DFT results

| formula | symmetry | system | method | remark | result |
|---|---|---|---|---|---|
| extra Ni atom in phosphosilicate glass with one P to eight Si | - | charge 0, mean over cells' lowest sites | r²SCAN | this method missed its lab check; the glass is a bond-switching model | d_min(Ni–X), X = any neighbouring atom 1.84 angstrom |
| silicon carbide | P6₃mc, No. 186 | Ni interstitial at the Si core of the vacancy-type Frank partial, 4H polytype, Burgers vector 1/4[0001], line along ⟨11-20⟩, fault plane (0001), lowest core structure found, one defect per 12.3 Å of line | r²SCAN | - | shortest interatomic distance to Ni at the core in charge state +1 2.12 angstrom; Löwdin charge on Ni at the dislocation core in charge state +1 0.55 e; separation between the most favourable binding site and the centre of the dislocation core in charge state +1 1.2 angstrom; excess Voronoi volume, in the undecorated dislocation core, of the lowest-energy site for defect charge +1 12.6 % |
| one extra Ni atom in porous carbon-doped silicon oxide (SiCOH) with two methyl groups for each three Si | - | charge -1, mean over cells' lowest sites | r²SCAN | this method missed its lab check; the glass is a bond-switching model | d_min(Ni–X), X = any neighbouring atom 1.78 angstrom |